Simulation summary

rigid-ion Morse (force field) predicts that BaCaSn2O6 in Fm-3m (remark: doubtful: the cell and its end members may not have kept one structure) has an energy relative to the composition-weighted average of BaSnO3 and CaSnO3 in their Pm-3m forms of 10.93 meV atom⁻¹.